Simulation summary

Task: estimate the HSE06 hybrid DFT result for germanium on the aluminum site complexed with carbon on the nitrogen site in AlN (most stable geometry for each charge state) (remark: not checked against measurements).
Answer: ΔE^f (q = +1, EF = Ev, hydrostatic, ΔV/V0 = -1.5%) 86 meV, ΔE^f (q = +1, EF = Ev, hydrostatic, ΔV/V0 = +1.5%) -83 meV, strain-induced shift in formation energy under -2% in-plane biaxial strain on (001), q = +1, EF = E_VBM 88 meV, strain-induced shift in formation energy under +2% in-plane biaxial strain on (001), q = +1, EF = E_VBM -57 meV, E_form(ε = -1%) − E_form(ε = 0), uniaxial σ ∥ [100], q = +1, EF = EV, lowest-energy orientation 7 meV and E_form(ε = +1%) − E_form(ε = 0), uniaxial σ ∥ [100], q = +1, EF = EV, lowest-energy orientation -12 meV

Q: What does HSE06 hybrid DFT give for a carbon vacancy complexed with boron on the silicon site in 4H-SiC [P6₃mc] (most stable geometry for each charge state) (remark: not checked against measurements)?
A: The ΔE^f (q = -1, EF = Ev, hydrostatic, ΔV/V0 = -1.5%) is -153 meV, the ΔE^f (q = -1, EF = Ev, hydrostatic, ΔV/V0 = +1.5%) is 138 meV, the strain-induced shift in formation energy under -2% in-plane biaxial strain on (001), q = -1, EF = E_VBM is -788 meV, the strain-induced shift in formation energy under +2% in-plane biaxial strain on (001), q = -1, EF = E_VBM is 354 meV, the E_form(ε = -1%) − E_form(ε = 0), uniaxial σ ∥ [100], q = -1, EF = EV, lowest-energy orientation is -325 meV and the E_form(ε = +1%) − E_form(ε = 0), uniaxial σ ∥ [100], q = -1, EF = EV, lowest-energy orientation is -24 meV.

Q: What does HSE06 hybrid DFT give for a silicon substitutional complexed with a nitrogen substitutional in diamond (C) (most stable geometry for each charge state)?
A: The ΔE^f (q = -1, EF = Ev, hydrostatic, ΔV/V0 = -1.5%) is 460 meV, the ΔE^f (q = -1, EF = Ev, hydrostatic, ΔV/V0 = +1.5%) is -453 meV, the ΔEf at -2% biaxial strain in the (001) plane, lowest-energy defect orientation, q = -1, EF = E_VBM is 357 meV, the ΔEf at +2% biaxial strain in the (001) plane, lowest-energy defect orientation, q = -1, EF = E_VBM is -1569 meV, the E_form(ε = -1%) − E_form(ε = 0), uniaxial σ ∥ [110], q = -1, EF = EV, lowest-energy orientation is 15 meV and the E_form(ε = +1%) − E_form(ε = 0), uniaxial σ ∥ [110], q = -1, EF = EV, lowest-energy orientation is -522 meV.

Task: estimate the HSE06 hybrid DFT result for B on Si's site next to interstitial Cr in diamond cubic Si [Fd-3m] (in its lowest form at each charge).
Answer: ΔE^f (q = +1, EF = Ev, hydrostatic, ΔV/V0 = -1.5%) -77 meV, ΔE^f (q = +1, EF = Ev, hydrostatic, ΔV/V0 = +1.5%) 73 meV, ΔEf at -2% biaxial strain in the (001) plane, lowest-energy defect orientation, q = +1, EF = E_VBM -113 meV, E_form(ε = -1%) − E_form(ε = 0), uniaxial σ ∥ [110], q = +1, EF = EV, lowest-energy orientation 16 meV and E_form(ε = +1%) − E_form(ε = 0), uniaxial σ ∥ [110], q = +1, EF = EV, lowest-energy orientation 40 meV

Task: estimate the HSE06 hybrid DFT result for Si on Hf's site next to interstitial H in monoclinic HfO2 [P21/c] (in its lowest form at each charge) (remark: not checked against measurements).
Answer: ΔE^f (q = -1, EF = Ev, hydrostatic, ΔV/V0 = -1.5%) 181 meV, ΔE^f (q = -1, EF = Ev, hydrostatic, ΔV/V0 = +1.5%) -159 meV, strain-induced shift in formation energy under -2% in-plane biaxial strain on (001), q = -1, EF = E_VBM 191 meV, strain-induced shift in formation energy under +2% in-plane biaxial strain on (001), q = -1, EF = E_VBM -258 meV, change in defect formation energy at -1% strain under uniaxial stress along [100], charge state -1, Fermi level at the VBM 103 meV and change in defect formation energy at +1% strain under uniaxial stress along [100], charge state -1, Fermi level at the VBM -107 meV

Task: estimate the HSE06 hybrid DFT result for vanadium on the silicon site in β-Si₃N₄ [P6₃/m] (most stable geometry for each charge state) (remark: the supercell may bias an open shell's anisotropy; not checked against measurements).
Answer: formation energy change ΔE_form of the defect in charge state 0 for a -1.5% hydrostatic change in cell volume 137 meV, formation energy change ΔE_form of the defect in charge state 0 for a +1.5% hydrostatic change in cell volume -135 meV, E_form(ε_biax = -2%) − E_form(ε_biax = 0), (001) plane, q = 0 186 meV, E_form(ε_biax = +2%) − E_form(ε_biax = 0), (001) plane, q = 0 -239 meV, formation enthalpy change of the defect in charge state 0 with uniaxial loading along [100] to -1% strain, preferred orientation 13 meV and formation enthalpy change of the defect in charge state 0 with uniaxial loading along [100] to +1% strain, preferred orientation -48 meV

Q: What does HSE06 hybrid DFT give for Si on Al's site next to interstitial H in theta-Al2O3 [C2/m] (in its lowest form at each charge) (remark: the pair may not be bound; not checked against measurements)?
A: The ΔE^f (q = +2, EF = Ev, hydrostatic, ΔV/V0 = -1.5%) is 27 meV, the ΔE^f (q = +2, EF = Ev, hydrostatic, ΔV/V0 = +1.5%) is -31 meV, the strain-induced shift in formation energy under -2% in-plane biaxial strain on (001), q = +2, EF = E_VBM is 124 meV, the strain-induced shift in formation energy under +2% in-plane biaxial strain on (001), q = +2, EF = E_VBM is -112 meV, the change in defect formation energy at -1% strain under uniaxial stress along [100], charge state +2, Fermi level at the VBM is 35 meV and the change in defect formation energy at +1% strain under uniaxial stress along [100], charge state +2, Fermi level at the VBM is -37 meV.

Q: What does HSE06 hybrid DFT give for a vacancy of Ga next to interstitial H in wurtzite GaN [P63mc] (in its lowest form at each charge) (remark: not checked against measurements)?
A: The ΔE^f (q = -1, EF = Ev, hydrostatic, ΔV/V0 = -1.5%) is 37 meV, the ΔE^f (q = -1, EF = Ev, hydrostatic, ΔV/V0 = +1.5%) is -54 meV, the strain-induced shift in formation energy under -2% in-plane biaxial strain on (001), q = -1, EF = E_VBM is -70 meV, the strain-induced shift in formation energy under +2% in-plane biaxial strain on (001), q = -1, EF = E_VBM is -217 meV, the E_form(ε = -1%) − E_form(ε = 0), uniaxial σ ∥ [100], q = -1, EF = EV, lowest-energy orientation is -48 meV and the E_form(ε = +1%) − E_form(ε = 0), uniaxial σ ∥ [100], q = -1, EF = EV, lowest-energy orientation is -46 meV.